compound & symmetry & system & experiment & theory & remark & valence band maximum below the vacuum level [eV] \\
\hline
ordered W$_{0.5}$Mo$_{0.5}$Te$_2$ & Cm & ultrathin sheet, N = 4 layers & - & vdW-DF2 & doubtful & 4.99 \\
Ca2NCl & P-3m1 & (11-20) surface, 3.6 Å film & - & HSE06@PBE & - & 3.45 \\
(11$\bar{2}$0)-oriented InGaAlAs$_3$ surface & P3m1 & t$_{film}$ = 6.2 Å & - & rVV10 & - & 5.21 \\
(11$\bar{2}$0)-oriented YScAlN$_3$ surface & P3m1 & t$_{film}$ = 9.5 Å & - & DFT-PBEsol & - & 3.21 \\
stishovite (silica) & P4$_2$/mnm & (001) slab, t$_{film}$ = 12.1 Å & SiO2 (amorphous): ionisation energy = 9.4 eV & DFT-r2SCAN & - & 6.95 \\
(11$\bar{2}$0)-oriented ordered PbS$_{0.5}$Se$_{0.5}$ surface & R$\bar{3}$m & t$_{film}$ = 8.6 Å & - & DFT-PBEsol & - & 4.81 \\
(100)-oriented In$_2$AlP$_2$Sb surface & Imm2 & t$_{film}$ = 4.2 Å & - & HSE06@PBE & - & 5.47 \\
(110)-oriented LiPS$_3$ surface & C2/m & t$_{film}$ = 5.6 Å & - & DFT-PBE & - & 6.42 \\
zircon (ZrSiO$_4$) & - & (110) slab, t$_{film}$ = 7.1 Å & - & DFT-PBE & - & 7.76 \\
GeBi$_2$Se$_2$Te$_2$ & R3m & ultrathin sheet, 1 layer thick & - & LAK & doubtful & 5.41 \\
(001)-oriented scheelite-type hafnium germanate surface & - & t$_{film}$ = 5.2 Å & - & DFT-PBE & - & 7.34 \\
ordered Sc$_{0.5}$Al$_{0.5}$N & - & (11$\bar{2}$0) surface slab, ~8 Å slab cut parallel to the {110} planes of the cubic parent structure & - & DFT-PBE & - & 3.66 \\
(100)-oriented B$_3$Al$_2$As$_5$ surface & C2 & t$_{film}$ = 16.5 Å & - & DFT-PBEsol & - & 4.63 \\
(010)-oriented GeSiN$_2$O surface & Cc & t$_{film}$ = 5.6 Å & - & HSE06@PBE & - & 7.25 \\
Bi$_2$S$_2$Se & - & ultrathin sheet & - & r2SCAN+D3(BJ) & doubtful & 6.34 \\
(010)-oriented ordered Sn$_{0.5}$Ge$_{0.5}$S$_{0.5}$Te$_{0.5}$ surface & Cm & t$_{film}$ = 6.3 Å & - & HSE06@PBE & - & 4.89 \\
Ge$_6$TeS$_5$ & - & ultrathin sheet & - & DFT (LDA) & - & 4.38 \\
(110)-oriented B1 strontium selenide surface & - & t$_{film}$ = 6.6 Å & - & HSE06@PBE & - & 4.35 \\
(11$\bar{2}$0)-oriented MgScGaO$_4$ surface & R3m & t$_{film}$ = 6.6 Å & - & DFT-PBE & - & 5.96 \\
AlBAs2 & R3m & (11-20) surface, 3.7 Å film & - & DFT-PBE & - & 5.49 \\
BiSc$_3$SeTe$_5$ & Cm & ultrathin sheet, N = 2 layers & - & PBE+D3(BJ) & doubtful & 4.46 \\
(110)-oriented c-boron nitride surface & - & t$_{film}$ = 9.0 Å & - & DFT-PBEsol & - & 6.68 \\
ZnCd2Se2Te & P3m1 & (11-20) surface, 8.8 Å film & - & HSE06@PBE & - & 6.07 \\
SnSSe & P6$_3$mc & ultrathin sheet, N = 3 layers & - & r2SCAN+D3(BJ) & doubtful & 6.68 \\
(010)-oriented InGa$_4$AlN$_6$ surface & Cm & t$_{film}$ = 4.9 Å & - & DFT (LDA) & - & 5.89 \\
In2Si2O7 & C2/m & (110) surface, 15.7 Å film & - & rSCAN & - & 7.65 \\
(11$\bar{2}$0)-oriented ferroelectric lithium tantalate surface & R3c & t$_{film}$ = 10.4 Å & - & DFT-PBE & - & 6.65 \\
(010)-oriented Ge$_2$N$_2$O surface & Cmc2$_1$ & t$_{film}$ = 5.8 Å & - & PBE+D3 & - & 6.30 \\
ordered InTe$_{0.5}$Se$_{0.25}$S$_{0.25}$ & Cm & ultrathin sheet, N = 2 layers & - & DFT-HSE06 & doubtful & 5.40 \\
GeBiSbTe4 & R3m & atomically thin sheet, 2-layer slab & - & DFT-PBE & doubtful & 5.07 \\
SiGeC2 & P-4m2 & (100) surface, 7.9 Å film, hydrogen-capped & - & DFT-PBEsol & - & 4.75 \\
ordered Sn$_{0.5}$Ge$_{0.5}$Se$_{0.75}$Te$_{0.25}$ & Pm & ultrathin sheet, N = 2 layers & - & rev-vdW-DF2 & doubtful & 4.40 \\